Ge-doped rutile TiO2 (1 Ge replacing Ti in 8 formula units), (101) film clamped to the lattice of RuO2, space group P-1, the ideal rutile cell's axes
functional: r2SCAN+rVV10
remark: this method missed its lab check; r2SCAN+rVV10 missed a lab check of how strain shifts anatase's soft mode; undoped rutile TiO2 comes out much too soft
soft-mode frequency along a: 86 cm-1
soft-mode frequency along b: 86 cm-1
soft-mode frequency along c: 113 cm-1
soft-mode share of the ionic permittivity along a: 0.21
soft-mode share of the ionic permittivity along b: 0.11
soft-mode share of the ionic permittivity along c: 0.33

N-doped anatase TiO2 with 1 N on the O sublattice and 1 H at interstitial sites per 8 f.u., lowest arrangement found, stress-free, space group Cm, the ideal anatase cell's axes a ≤ b
functional: DFT (PBEsol)
remark: the same calculation in r2SCAN+rVV10 missed its lab check
soft-mode frequency along a: 202 cm-1
soft-mode frequency along b: 187 cm-1
soft-mode frequency along c: 321 cm-1
soft-mode share of the ionic permittivity along a: 0.16
soft-mode share of the ionic permittivity along b: 0.12
soft-mode share of the ionic permittivity along c: 0.78

SrHfO3 crystallized in a perovskite lattice, (001) film at -1% biaxial strain, space group P21/m, pseudocubic axes a ≤ b
functional: r2SCAN+rVV10
remark: this method missed its lab check; r2SCAN+rVV10 missed a lab check of how strain shifts anatase's soft mode
soft-mode frequency along a: 138 cm-1
soft-mode frequency along b: 137 cm-1
soft-mode frequency along c: 200 cm-1
soft-mode share of the ionic permittivity along a: 0.16
soft-mode share of the ionic permittivity along b: 0.21
soft-mode share of the ionic permittivity along c: 0.34

Hf-substituted perovskite SrTiO3 (5 Hf on Ti sites per 8 formula units), one quasi-random cell, stress-free, space group P1, pseudocubic axes a ≤ b ≤ c
functional: DFT (PBEsol)
remark: the same calculation in r2SCAN+rVV10 missed its lab check; the cell is polar, so this may be a frozen ferroelectric's response; omits the quantum motion that keeps real SrTiO3 non-polar
soft-mode frequency along a: 151 cm-1
soft-mode frequency along b: 178 cm-1
soft-mode frequency along c: 72 cm-1
soft-mode share of the ionic permittivity along a: 0.12
soft-mode share of the ionic permittivity along b: 0.20
soft-mode share of the ionic permittivity along c: 0.13

perovskite CaTiO3 with 1 La for Ca and 1 Ga for Ti in 8 formula units, one quasi-random cell, stress-free, space group P1, pseudocubic axes a ≤ b ≤ c
functional: DFT (PBEsol)
remark: the same calculation in r2SCAN+rVV10 missed its lab check; the cell is polar, so this may be a frozen ferroelectric's response
soft-mode frequency along a: 85 cm-1
soft-mode frequency along b: 79 cm-1
soft-mode frequency along c: 89 cm-1
soft-mode share of the ionic permittivity along a: 0.14
soft-mode share of the ionic permittivity along b: 0.35
soft-mode share of the ionic permittivity along c: 0.19

a (110) superlattice of perovskite SrTiO3 and CaZrO3, 1 and 1 cation planes in turn, stress-free, space group Ccc2, pseudocubic axes a ≤ b
functional: DFT (PBEsol)
remark: the same calculation in r2SCAN+rVV10 missed its lab check; the cell is polar, so this may be a frozen ferroelectric's response; omits the quantum motion that keeps real SrTiO3 non-polar
soft-mode frequency along a: 81 cm-1
soft-mode frequency along b: 81 cm-1
soft-mode frequency along c: 121 cm-1
soft-mode share of the ionic permittivity along a: 0.15
soft-mode share of the ionic permittivity along b: 0.15
soft-mode share of the ionic permittivity along c: 0.13

rutile TiO2, (110) film strained 25% of the way to the lattice of IrO2, space group Cmm2, the ideal rutile cell's axes a ≤ b
functional: DFT (PBEsol)
remark: the same calculation in r2SCAN+rVV10 missed its lab check; functionals disagree on whether it's polar; the cell is polar, so this may be a frozen ferroelectric's response; r2SCAN+rVV10 missed a lab check of how strain shifts anatase's soft mode; undoped rutile TiO2 comes out much too soft
soft-mode frequency along a: 114 cm-1
soft-mode frequency along b: 114 cm-1
soft-mode frequency along c: 129 cm-1
soft-mode share of the ionic permittivity along a: 0.53
soft-mode share of the ionic permittivity along b: 0.53
soft-mode share of the ionic permittivity along c: 0.96

Ba-substituted perovskite SrTiO3 (3 Ba on Sr sites per 4 formula units), lowest arrangement found, (001) film clamped to the lattice of SrVO3, space group P4mm, pseudocubic axes a ≤ b
functional: DFT (PBEsol)
remark: the same calculation in r2SCAN+rVV10 missed its lab check; functionals give different forms of the perovskite cell; for one orientation of the dopants; the cell is polar, so this may be a frozen ferroelectric's response; r2SCAN+rVV10 missed a lab check of how strain shifts anatase's soft mode; omits the quantum motion that keeps real SrTiO3 non-polar
soft-mode frequency along a: 177 cm-1
soft-mode frequency along b: 177 cm-1
soft-mode frequency along c: 160 cm-1
soft-mode share of the ionic permittivity along a: 0.14
soft-mode share of the ionic permittivity along b: 0.14
soft-mode share of the ionic permittivity along c: 0.56

anatase TiO2:Zr (1 Zr_Ti per 8 f.u.), (001) film at -2% biaxial strain, space group P2, the ideal anatase cell's axes a ≤ b
functional: DFT (LDA)
remark: the same calculation in r2SCAN+rVV10 missed its lab check; its symmetry isn't settled; r2SCAN+rVV10 missed a lab check of how strain shifts anatase's soft mode
soft-mode frequency along a: 259 cm-1
soft-mode frequency along b: 259 cm-1
soft-mode frequency along c: 301 cm-1
soft-mode share of the ionic permittivity along a: 0.17
soft-mode share of the ionic permittivity along b: 0.17
soft-mode share of the ionic permittivity along c: 0.33

(Ba, F) co-doped rutile TiO2 with 1 Ba replacing Ti and 2 F replacing O in 8 formula units, lowest arrangement found, stress-free, space group Imm2, the ideal rutile cell's axes a ≤ b
functional: r2SCAN+rVV10
remark: this method missed its lab check; the rutile cell is partly reconstructed; undoped rutile TiO2 comes out much too soft
soft-mode frequency along a: 214 cm-1
soft-mode frequency along b: 214 cm-1
soft-mode frequency along c: 232 cm-1
soft-mode share of the ionic permittivity along a: 0.33
soft-mode share of the ionic permittivity along b: 0.33
soft-mode share of the ionic permittivity along c: 0.37

rutile (110) TiO2/SiO2 SL, 2 and 2 cation planes in turn, stress-free, space group Pma2, the ideal rutile cell's axes a ≤ b
functional: DFT (PBEsol)
remark: the same calculation in r2SCAN+rVV10 missed its lab check; functionals disagree on whether it's polar; the cell is polar, so this may be a frozen ferroelectric's response; undoped rutile TiO2 comes out much too soft
soft-mode frequency along a: 192 cm-1
soft-mode frequency along b: 192 cm-1
soft-mode frequency along c: 85 cm-1
soft-mode share of the ionic permittivity along a: 0.31
soft-mode share of the ionic permittivity along b: 0.31
soft-mode share of the ionic permittivity along c: 0.67

anatase phase of TiO2, (112) film at -0.5% biaxial strain, space group C2/c, the ideal anatase cell's axes a ≤ b
functional: r2SCAN+rVV10
remark: this method missed its lab check; r2SCAN+rVV10 missed a lab check of how strain shifts anatase's soft mode
soft-mode frequency along a: 240 cm-1
soft-mode frequency along b: 240 cm-1
soft-mode frequency along c: 343 cm-1
soft-mode share of the ionic permittivity along a: 0.42
soft-mode share of the ionic permittivity along b: 0.42
soft-mode share of the ionic permittivity along c: 1